Calculated properties

formula; system; method; remark; result
heavily tellurium-doped GaSb (F-43m, 1.1×10²¹ dopant atoms/cm³ on 6.25% of the antimony sites); non-SOC calculation, ordered array of charge-neutral dopants, undoped r2SCAN+rVV10 cell parameters; TASK on r2SCAN geometries; the same calculation in HSE06 missed its lab check; computed Δ(EC − EV) of the pristine host with the same density n of jellium-compensated electrons -0.013 eV
heavily silicon-doped GaP (F-43m, 1.5×10²¹ dopant atoms/cm³ on 6.25% of the gallium sites); periodic neutral impurities, r2SCAN lattice of the undoped host, spin-orbit coupling neglected; TASK on r2SCAN geometries; the same calculation in HSE06 missed its lab check; computed Δ(EC − EV) of the pristine host with the same density n of jellium-compensated electrons -0.051 eV
AlAs (F-43m) with Ge on 6.25% of the As sites (1.4×10²¹ cm⁻³); periodic array of neutral dopants, at the undoped r2SCAN lattice, no spin-orbit coupling; TASK on r2SCAN geometries; the same calculation in HSE06 missed its lab check; "computed host band gap change from the same number of free holes alone (jellium countercharge, no dopant atoms) 0.056 eV; conductivity effective mass of the undoped host with an equal hole concentration in jellium 0.579 m_e; bare plasma energy of the undoped host with the same number of holes in jellium 1.80 eV"
heavily selenium-doped AlAs (F-43m, 1.4×10²¹ dopant atoms/cm³ on 6.25% of the arsenic sites); periodic neutral impurities, r2SCAN lattice of the undoped host, spin-orbit coupling neglected; HSE06 on r2SCAN geometries; this method missed its lab check; "computed Δ(EC − EV) of the pristine host with the same density n of jellium-compensated electrons -0.069 eV; optical effective mass of the undoped host with the same number of electrons added in a jellium background 0.417 m_e; bare plasma frequency ωp of the dopant-free host with equally many electrons in jellium 2.13 eV"